Calculated properties

Task: estimate the transition-state theory on PBEsol with r2SCAN+rVV10's prefactor result for a single Pt atom adsorbed on Mo(110) at a biaxial strain of −1.5% (remark: not checked against measurements).
Answer: hopping rate per path in the easiest direction at 25 °C 110 s⁻¹, hopping rate per path in the easiest direction at 100 °C 11000 s⁻¹, hopping rate per path in the easiest direction at 250 °C 2.2e+06 s⁻¹ and hopping rate per path in the easiest direction at 400 °C 4.1e+07 s⁻¹

Task: estimate the transition-state theory on PBEsol with r2SCAN+rVV10's prefactor result for Ag/1T-HfSe2 monolayer (single adatom) (remark: the same calculation in r2SCAN+rVV10 missed its lab check on barriers).
Answer: hopping rate per path in the easiest direction at 25 °C 7.7e+07 s⁻¹, hopping rate per path in the easiest direction at 100 °C 5.7e+08 s⁻¹, hopping rate per path in the easiest direction at 250 °C 5.6e+09 s⁻¹ and hopping rate per path in the easiest direction at 400 °C 2e+10 s⁻¹

Task: estimate the transition-state theory on RPBE with r2SCAN+rVV10's prefactor result for a V monomer on W(100) (remark: the same calculation in r2SCAN+rVV10 missed its lab check on barriers).
Answer: hopping rate per path in the easiest direction at 25 °C 6.2e-10 s⁻¹, hopping rate per path in the easiest direction at 100 °C 1.7e-05 s⁻¹, hopping rate per path in the easiest direction at 250 °C 2.0 s⁻¹ and hopping rate per path in the easiest direction at 400 °C 1300 s⁻¹

Task: estimate the transition-state theory on r2SCAN+rVV10 result for a single Y adatom on TiN(111), with a full layer of O in the places of the next N (remark: this method missed its lab check on barriers; an idealized termination).
Answer: hopping rate per path in the easiest direction at 25 °C 0.0078 s⁻¹, hopping rate per path in the easiest direction at 100 °C 7.7 s⁻¹, hopping rate per path in the easiest direction at 250 °C 20000 s⁻¹ and hopping rate per path in the easiest direction at 400 °C 1.5e+06 s⁻¹

Q: What does transition-state theory on PBEsol give for Sb_1 on Zr(0001) (remark: the same calculation in r2SCAN+rVV10 missed its lab check on barriers)?
A: The hopping rate per path in the easiest direction at 25 °C is 7.5e+09 s⁻¹, the hopping rate per path in the easiest direction at 100 °C is 2.4e+10 s⁻¹ and the hopping rate per path in the easiest direction at 250 °C is 9.2e+10 s⁻¹.

Task: estimate the transition-state theory on PBEsol with r2SCAN+rVV10's prefactor result for a single Os adatom on Cu(100) (remark: the same calculation in r2SCAN+rVV10 missed its lab check on barriers).
Answer: hopping rate per path in the easiest direction at 25 °C 1.4e-07 s⁻¹, hopping rate per path in the easiest direction at 100 °C 0.0011 s⁻¹, hopping rate per path in the easiest direction at 250 °C 30 s⁻¹ and hopping rate per path in the easiest direction at 400 °C 8600 s⁻¹

Q: What does transition-state theory on r2SCAN+rVV10 give for a single Au adatom on Pt(100) (remark: this method missed its lab check on barriers)?
A: The hopping rate per path in the easiest direction at 25 °C is 11 s⁻¹, the hopping rate per path in the easiest direction at 100 °C is 2000 s⁻¹, the hopping rate per path in the easiest direction at 250 °C is 760000 s⁻¹ and the hopping rate per path in the easiest direction at 400 °C is 2e+07 s⁻¹.

Task: estimate the transition-state theory on RPBE with r2SCAN+rVV10's prefactor result for a single Zn adatom on Au(100) (remark: the same calculation in r2SCAN+rVV10 missed its lab check on barriers).
Answer: hopping rate per path in the easiest direction at 25 °C 54000 s⁻¹, hopping rate per path in the easiest direction at 100 °C 2.2e+06 s⁻¹, hopping rate per path in the easiest direction at 250 °C 1.5e+08 s⁻¹ and hopping rate per path in the easiest direction at 400 °C 1.6e+09 s⁻¹